DFT results

crystal; symmetry; system; theory; remark; result
monoclinic Ca2 Sc4 Se5 Si1; P2/m; -; r²SCAN, for the best-conducting or the mean polarisation; above a zero of ε1 at 1.16 eV that is too damped to count; energy of the lowest plasmon for the best-conducting or the mean polarisation 17.13 eV
rhombohedral Ga4 P4 S1 Zn1; R3m; -; r²SCAN+rVV10; -; bulk modulus 87 GPa
tetragonal tribarium silicate; I4/mcm; -; r²SCAN; without LO-TO splitting; top optical phonon 898 cm⁻¹
tetragonal Al2 Li1 Sc1; P4/mmm; (221)-oriented surface; r²SCAN+rVV10; -; surface energy 1.3 J/m²